First-principles data

CeFeCoP2 (I-4m2)
functional: PBEsol+SOC
remark: doubtful: the cell and its end members may not have kept one structure
energy of mixing from CeFe2P2 and CeCo2P2 in the I4/mmm structure: 14.12 meV/atom